a-SiO2 with a surface OH coverage of 4.1 per nm², reaction O-H* + HfCp2Me2 → O-Hf(C5H5)Me2* + CpH (HfCp2Me2 = bis(cyclopentadienyl)dimethylhafnium), 1.45 nm² supercell, gas pressure 10 Pa
functional: transition-state theory on rev-vdW-DF2//r2SCAN+rVV10
remark: this method missed its lab check on sticking probabilities; one patch of a glass that a learned potential made; the saddle may be that of another motion; the slab has a lower form; with estimated vibrations
log10 of the rate constant of the reaction from the adsorbed state in s⁻¹ (250 °C): -2.1

a-HfO2 with a surface OH coverage of 6.7 per nm², reaction [C2H2N3]* + Hf(NMe2)4 → NMe2* + [C2H2N3]Hf(NMe2)3* (Hf(NMe2)4 = tetrakis(dimethylamido)hafnium) at a full inhibitor layer of 1,2,4-triazole (bound by triazole + OH* → C2H2N3* + H2O; 4.2 per nm²), 1.19 nm² supercell, gas pressure 10 Pa
functional: transition-state theory on optB88-vdW//r2SCAN+rVV10
remark: not checked against measurements; an unconfirmed saddle; one patch of a glass that a learned potential made; with estimated vibrations
log10 of the rate constant of the reaction from the adsorbed state in s⁻¹ (250 °C): 1.3

Cu (111), bare, reaction [CH3O3S]* + HfCl4 → Cl* + [CH3O3S]HfCl3* at a full inhibitor layer of methanesulfonic acid (bound by MeSO3H → CH3SO3* + ½ H2; 5.4 per nm²), 1.48 nm² supercell, gas pressure 10 Pa
functional: transition-state theory on rev-vdW-DF2//r2SCAN+rVV10
remark: not checked against measurements; the reference layer relaxed to a lower form; with estimated vibrations
log10 of the rate constant of the reaction from the adsorbed state in s⁻¹ (250 °C): -0.3

a-Ta2O5 with a surface OH coverage of 4.7 per nm², reaction O-H* + MoO2Cl2 → O-MoOCl2(OH)*, 1.27 nm² supercell, gas pressure 10 Pa
functional: transition-state theory on HSE06-D3(BJ)//r2SCAN+rVV10
remark: r2SCAN+rVV10 missed its lab check on sticking probabilities; a lower path may exist; a proton moves first, over the path's highest saddle; includes a surface proton's move; one patch of a glass that a learned potential made; other bonds change too; the slab has a lower form
log10 of the rate constant of the reaction from the adsorbed state in s⁻¹ (250 °C): 11.8

pristine TiN(100), reaction Ru(PhEt)(Et-chd) → Ru(PhEt)* + Et-chd* (Ru(PhEt)(Et-chd) = (1-ethyl-1,4-cyclohexadiene)(ethylbenzene)ruthenium) at a full inhibitor layer of butanethiol (bound by BuSH → C4H9S* + ½ H2; 5.6 per nm²), less one molecule per cell,, 1.78 nm² supercell, gas pressure 10 Pa
functional: transition-state theory on optB88-vdW//r2SCAN+rVV10
remark: not checked against measurements; a structure isn't fully relaxed; from a constrained structure, not a true saddle; the reference layer relaxed to a lower form; with estimated vibrations
log10 of the rate constant of the reaction from the adsorbed state in s⁻¹ (250 °C): -31.7

bare Ru(0001), reaction HfCp2Cl2 → C10H9Cl2Hf* + H* (by C-H scission; HfCp2Cl2 = dichlorobis(cyclopentadienyl)hafnium) at a full inhibitor layer of acetic acid (bound by AcOH → C2H3O2* + ½ H2; 7.6 per nm²), less one molecule per cell,, 1.57 nm² cell, gas at 10 Pa
functional: transition-state theory on optB88-vdW//r2SCAN+rVV10
remark: not checked against measurements; with estimated vibrations
log10 of the rate constant of the reaction from the adsorbed state in s⁻¹ (250 °C): -12.3

pristine TiC(100), reaction SiMe3(NMe2) → C5H14NSi* + H* (by C-H scission; SiMe3(NMe2) = (dimethylamino)trimethylsilane), 1.21 nm² supercell, gas pressure 10 Pa
functional: transition-state theory on rev-vdW-DF2//r2SCAN+rVV10
remark: this method missed its lab check on sticking probabilities; with estimated vibrations
log10 of the rate constant of the reaction from the adsorbed state in s⁻¹ (250 °C): 1.1

Mo (110), bare, reaction [C4H9S]* + MoOCl4 → Cl* + [C4H9S]MoOCl3* at a full inhibitor layer of butanethiol (bound by BuSH → C4H9S* + ½ H2; 5.9 per nm²), 1.54 nm² supercell, gas pressure 10 Pa
functional: transition-state theory on rev-vdW-DF2//r2SCAN+rVV10
remark: not checked against measurements; each molecule is taken to wait as the bound ion; from a constrained structure, not a true saddle; the adsorbed precursor is ionized, so this holds only at about one per cell; the top may be a constrained point on the way into the layer; with estimated vibrations
log10 of the rate constant of the reaction from the adsorbed state in s⁻¹ (400 °C): -4.6

amorphous Si3N4 with 4.3 NH2 and 4.3 NH per nm², reaction Ru(dmbd)(CO)3 → RuC9H10O3(NH2)* (in which the surface's Si-N bond parts, with what it took from the surface in brackets; Ru(dmbd)(CO)3 = tricarbonyl(2,3-dimethylbutadiene)ruthenium) at a full inhibitor layer of acetylacetone (enol) (bound by Hacac + NH2* → C5H7O2* + NH3; 3.4 per nm²), less one molecule per cell,, 1.16 nm² cell, gas at 10 Pa
functional: transition-state theory on ωB97M-V//r2SCAN+rVV10
remark: not checked against measurements; its edge-sharing tetrahedra may be unusually reactive; one patch of a glass that a learned potential made; the slab has a lower form; with estimated vibrations
log10 of the rate constant of the reaction from the adsorbed state in s⁻¹ (250 °C): -6.8

W (110), bare, reaction Hf(NMe2)4 → Hf(NMe2)3* + NMe2* (Hf(NMe2)4 = tetrakis(dimethylamido)hafnium) at a full inhibitor layer of 2,2,6,6-tetramethyl-3,5-heptanedione (enol) (bound by Hthd → C11H19O2* + ½ H2; 1.3 per nm²), 1.48 nm² supercell, gas pressure 10 Pa
functional: transition-state theory on optB88-vdW//r2SCAN+rVV10
remark: not checked against measurements; with estimated vibrations
log10 of the rate constant of the reaction from the adsorbed state in s⁻¹ (250 °C): -8.4

Cu2O(100) with 5.6 bridging OH per nm² (a model of copper's native oxide), reaction [C2H5O]* + Hf(NMe2)4 → NMe2* + [C2H5O]Hf(NMe2)3 (Hf(NMe2)4 = tetrakis(dimethylamido)hafnium) at a full inhibitor layer of ethanol (bound by EtOH + OH* → C2H5O* + H2O; 5.6 per nm²), less one molecule per cell,, 1.43 nm² cell, gas at 10 Pa
functional: transition-state theory on HSE06-D3(BJ)//r2SCAN+rVV10
remark: not checked against measurements; from a constrained structure, not a true saddle; with estimated vibrations
log10 of the rate constant of the reaction from the adsorbed state in s⁻¹ (250 °C): -19.0

amorphous Si2N2O with 1.7 NH2, 3.4 OH and 3.4 NH per nm², reaction GeH4 → GeH3* + H* (with the H going to the surface's N or O, opening one of the surface's Si-N bonds), 1.18 nm² cell, gas at 10 Pa
functional: transition-state theory on optB88-vdW//r2SCAN+rVV10
remark: r2SCAN+rVV10 missed its lab check on sticking probabilities; an unconfirmed saddle; its edge-sharing tetrahedra may be unusually reactive; one patch of a glass that a learned potential made; the slab has a lower form; with estimated vibrations
log10 of the rate constant of the reaction from the adsorbed state in s⁻¹ (250 °C): -4.6

a-Al2O3 with a surface OH coverage of 7.2 per nm², reaction GeCl4 → GeCl3* + Cl*, 1.11 nm² supercell, gas pressure 10 Pa
functional: transition-state theory on optB88-vdW//r2SCAN+rVV10
remark: r2SCAN+rVV10 missed its lab check on sticking probabilities; a lower path may exist; includes a surface proton's move; one patch of a glass that a learned potential made; the saddle may be that of another motion; the slab has a lower form; with estimated vibrations
log10 of the rate constant of the reaction from the adsorbed state in s⁻¹ (250 °C): 4.4